Cu2Sn4CdCaO8 in #107
functional: PBE+D3(BJ)
remark: doubtful: the cell and its end members may not have kept one structure
mixing energy relative to CaSn2CuO4 and CdSn2CuO4 in the P4mm structure: -0.336 meV per atom